DFT results

- monoclinic V3Hf2Ta3C8 [Pm]: PET-OMAD-S (machine-learned potential) (remark: without LO-TO splitting) highest optical phonon frequency at Γ 750 1/cm
- cubic ordered Na0.75Li0.25I [P-43m]: vdW-DF (remark: without LO-TO splitting) highest optical phonon frequency at Γ 241 1/cm
- orthorhombic K4BiPO5 [Amm2]: PBEsol+D3 (remark: without LO-TO splitting) highest optical phonon frequency at Γ 999 1/cm
- rhombohedral ordered In0.5Al0.5Sb0.5As0.5 [R3m]: PET-MAD-S 1.6 (machine-learned potential) (remark: without LO-TO splitting) highest optical phonon frequency at Γ 315 1/cm
- tetragonal ordered Sc0.5In0.5N [P4/mmm]: PBEsol (remark: without LO-TO splitting) highest optical phonon frequency at Γ 510 1/cm
- hexagonal ZrSiC2 [P6_3mc]: PET-OMat-S (machine-learned potential) (remark: without LO-TO splitting) highest optical phonon frequency at Γ 775 1/cm
- hexagonal ordered W0.5Mo0.5Se2 [P-6m2], +0.8% biaxial strain in the (0001) plane: rev-vdW-DF2 (remark: without LO-TO splitting) highest optical phonon frequency at Γ 340 1/cm
- monoclinic ordered Mg0.5Zn0.5WO4 [P2], +3% biaxial strain in the (001) plane: PBE (remark: without LO-TO splitting) highest optical phonon frequency at Γ 861 1/cm
- trigonal InSc2BN4 [P3m1]: PBE (remark: without LO-TO splitting) highest optical phonon frequency at Γ 1201 1/cm
- Heusler VFe2Al, +2% biaxial strain in the (110) plane: WC (remark: without LO-TO splitting) highest optical phonon frequency at Γ 393 1/cm
- Ti2ReRu [Fm-3m]: PBE (remark: without LO-TO splitting) highest optical phonon frequency at Γ 284 1/cm
- WMo2 [P-3m1], +3.6% biaxial strain in the (0001) plane: EAM (force field) (remark: without LO-TO splitting) highest optical phonon frequency at Γ 229 1/cm